Calculated properties

Formula & Space group & Method & Density of states within about 0.2 eV of the Fermi level [states/eV per atom] & Shear modulus (Hill average) [GPa] & Young's modulus (Hill average) [GPa] & Elastic constant C11 [GPa] & Elastic constant C12 [GPa] & Elastic constant C13 [GPa] \\
\hline
Zr$_3$MnAl$_3$Si$_2$ & P-62m & r²SCAN & 0.416 & 91.46 & 224.2 & 232.3 & 84.98 & 85.78 \\